DFT results

Compound	Symmetry	Functional	r2SCAN energy change on adsorption of H2 without dissociation [eV]
monoclinic CdCu2GeSTe3(010) surface	#8	DFT-r2SCAN	-0.08
tetragonal B4NiY(111) surface	#139	DFT-r2SCAN	-0.18